Calculations on SrCa2Sb2 [P-3m1] with r²SCAN+rVV10 yield an electron occupation of the 5s subshell per antimony atom of 1.8, a VBM-referenced center of mass of the occupied Sb 5s partial DOS of -8.01 eV, an electron occupation of the 5p subshell per antimony atom of 5.0 and a VBM-referenced center of mass of the occupied Sb 5p partial DOS of -1.10 eV.

Calculations on AsFr4Tl5 [I4, No. 79] with DFT (r2SCAN) yield an electron occupation of the 4p subshell per arsenic atom of 3.7 and a VBM-referenced center of mass of the occupied As 4p partial DOS of -2.11 eV.

With DFT (r2SCAN), we obtain for Sc6FeIn2 [P-62m] an electron occupation of the 5p subshell per indium atom of 2.9 and a mean energy of the filled indium 5p states measured from the Fermi level of -1.81 eV.

With DFT (r2SCAN), we obtain for Ba2WO3F4 [Cc] an electron occupation of the 5p subshell per barium atom of 6.0, a VBM-referenced center of mass of the occupied Ba 5p partial DOS of -9.02 eV, an electron occupation of the 5d subshell per tungsten atom of 3.0, a VBM-referenced center of mass of the occupied W 5d partial DOS of -3.58 eV, an electron occupation of the 2p subshell per oxygen atom of 4.8 and a VBM-referenced center of mass of the occupied O 2p partial DOS of -1.75 eV.